DFT results

| Crystal | Space group | System | Functional | Remark | Result |
|---|---|---|---|---|---|
| Ti₃GaO | Cmcm, #63 | substitutional Zr impurity at the Ti site (site 2 of 2), site fraction 1/18 | r²SCAN | - | DOS near E_F (about ±0.4 eV) 0.625 states/eV per atom |
| ZrAgAl (112̄0) surface | P6₃/mmc, #194 | 6.8 Å thick | r2SCAN+rVV10 | - | calculated band gap 0.0 eV |
| CaAuAl (100) surface | P4/nmm, #129 | 19.3 Å thick | WC | - | WF 3.6 eV |
| K5H4F | Immm | (100) surface, 7.8 Å film | HSE06 | - | IP 4.1 eV |
| Li2ClBr | P-4m2 | - | DD-PBE0 | - | calculated width of the largest electronic gap close to E_F 8.107 eV; calculated ε(lowest unoccupied) − ε(highest occupied) 8.107 eV |
| FePdNi₃ | P1̄, #2 | - | r²SCAN | - | a 4.412 Å; b 5.175 Å; c-axis lattice parameter 5.645 Å; density 9.526 g/cm3; ⟨d_NN⟩ 2.466 Å; mean nearest-neighbour (NN) distance of nickel for a coordination number of 12 2.551 Å |
| Mn₃Sn₂ | R3̄m, #166 | - | PBEsol | not the ground state | a 5.289 Å; c-axis lattice parameter 19.04 Å; density 8.688 g/cm3; ⟨d_NN⟩ 2.520 Å; smallest interatomic separation 2.417 Å |
| Y₅CS₅ (100) surface | C2/m, #12 | 17.2 Å thick | r²SCAN | - | WF 3.2 eV |
| Zr₂FeSi₂ (100) surface | P4/mbm, #127 | 12.3 Å thick | optB88-vdW | doubtful: it includes the strain energy of another functional's geometry | surface energy γ 2.2 J/m2 |
| Mg6Pt2Ag | P-3m1 | - | PBEsol | - | lowest Γ-point phonon frequency excluding acoustic modes (imaginary reported as negative) 40.01 1/cm |
| Cd2Cu3Si | P63/mmc | - | MACE-MPA-0 (machine-learned potential) | - | mean atomic volume 15 Å³ per atom |
| MoPd₂Ge₃ | Pmc2₁, #26 | neutral Pd antisite on the Ge site (next to 2 Ge, 1 Mo and 5 Pd), supercell size: 24 atoms, reference: pure elements | r²SCAN | - | E_f 1.4 eV |